Calculated properties

At the r2SCAN+rVV10 with independent particles and HSE06's gap, at long wavelengths level, MnZnAl$_{3}$Sb$_{3}$Te$_{2}$ in R3m (gap: HSE06, wavelength: 248, thickness: 500) shows a long-wavelength refractive index (IPA) of 2.97 and an IPA birefringence Δn(0) in the static limit of 0.054.
At the r2SCAN+U with independent particles and HSE06's gap, at long wavelengths level, Ni$_{3}$SiO$_{6}$ in R3 (gap: HSE06, wavelength: 589, thickness: 500) shows a long-wavelength refractive index (IPA) of 2.63 and an IPA birefringence Δn(0) in the static limit of 0.181.
At the r2SCAN with independent particles and G0W0's gap, at long wavelengths level, Li2Ca7Mg12P12S2 in P3m1 (gap: G0W0, wavelength: 589, thickness: 500) shows a long-wavelength refractive index (IPA) of 2.45 and an IPA birefringence Δn(0) in the static limit of 0.029.
At the r2SCAN with independent particles and HSE06's gap, at long wavelengths level, ScNb$_{3}$O$_{6}$ in P6$_{3}$22 (gap: HSE06, wavelength: 1550, thickness: 500) shows a long-wavelength refractive index (IPA) of 2.91 and an IPA birefringence Δn(0) in the static limit of 0.842.